Computed values

Calculations on the initial uptake of trichloro(cyclopentadienyl)hafnium with no inhibitor on bare Ru(0001) versus amorphous HfO2 with 6.7 OH per nm² (precursor at 10 Pa) with transition-state theory on rev-vdW-DF2//r2SCAN+rVV10 (no better than guessing on published processes) (remark: this method missed its lab check on sticking probabilities; first steps on ideal surfaces, not a film's selectivity; one patch of a glass that a learned potential made; this approach missed its lab check on selectivity; uptake on HfO2 may be too high; uptake on Ru(0001) may be too high) yield a log10 of the relative uptake rate on Ru(0001) versus HfO<sub>2</sub> at 150 °C of 0.0, a log10 of the relative uptake rate on Ru(0001) versus HfO<sub>2</sub> at 250 °C of 0.0 and a log10 of the relative uptake rate on Ru(0001) versus HfO<sub>2</sub> at 350 °C of 0.0.